First-principles data

| Compound | Symmetry | Case | Theory | Remark | Result |
|---|---|---|---|---|---|
| InAu₂Sb | P2₁/m, No. 11 | - | DFT-PBE | doubtful | DOS within ~0.2 eV of E_F 0.485 states/eV per atom |
| AlCuPt₂ | P4/mmm, No. 123 | under uniaxial strain of +1.5% in the [110] direction | DFT-PBE | - | DOS within ~0.2 eV of E_F 0.189 states/eV per atom; Fermi-surface average of v_F 6.078 10⁵ m/s; strain energy 2.057 meV atom⁻¹; uniaxial stress (tension positive) 3.077 GPa |